First-principles data

* LaGaSe2 (No. 31): HSE06 (remark: without LO-TO splitting) top zone-centre optical mode 236 cm⁻¹
* NaAl2S3I (No. 8), with the lattice vectors of AgAl2S3I: mTASK calculated smallest valence-to-conduction band gap at the same k-point 4.192 eV
* V5Pd (No. 65), under 4.5 GPa pressure: MACE-MPA-0 (machine-learned potential) min. optical phonon freq. at Γ (imag. as negative) 113.0 cm⁻¹
* Sr2ZrTiO6 (No. 12), (001) in-plane biaxial strain of +0.8%: HSE06 calculated E_gap 4.13 eV
* GaAl2As2Sb (No. 44): ωB97X calculated smallest valence-to-conduction band gap at the same k-point 6.080 eV
* ZrVGe (No. 139): SevenNet-0 (machine-learned potential) mean atomic volume 17.1 Å^3/atom
* In3Al2AsSb4 (No. 160), (10-10) in-plane biaxial strain of -1%: r²SCAN energy relative to the unstrained structure 1.928 meV atom⁻¹, average of the two in-plane principal stresses (tension taken as positive) -1.004 GPa
* HgZnGe2Bi4 (No. 82): SevenNet-l3i5 (machine-learned potential) (remark: without LO-TO splitting) top zone-centre optical mode 154 cm⁻¹